We ran r2SCAN on CoSnAs (Pmn2$_{1}$) and found that its DOS at the Fermi level (SOC included) is 0.58 per eV per atom.
When RhPdPt (Pmmn) is calculated with r2SCAN, the DOS at the Fermi level (SOC included) is 1.49 per eV per atom.
When Ti$_{3}$IrGa$_{2}$ (C2/c) is calculated with r2SCAN, the DOS at the Fermi level (SOC included) is 0.70 per eV per atom.
When Ba$_{5}$PdAu (C2/c) is calculated with r2SCAN, the DOS at the Fermi level (SOC included) is 0.55 per eV per atom.
We ran r2SCAN on Mg$_{2}$Pd$_{9}$Sn (I4mm) and found that its DOS at the Fermi level (SOC included) is 0.76 per eV per atom.
When MnMo$_{6}$Te$_{6}$ (C2/m) is calculated with r2SCAN+rVV10, the DOS at the Fermi level (SOC included) is 0.12 per eV per atom.
When Sc$_{2}$PtAu (Pmc2$_{1}$) is calculated with r2SCAN, the DOS at the Fermi level (SOC included) is 0.66 per eV per atom.
When TlTi$_{2}$Te$_{4}$ (C2/m) is calculated with r2SCAN+rVV10, the DOS at the Fermi level (SOC included) is 0.53 per eV per atom.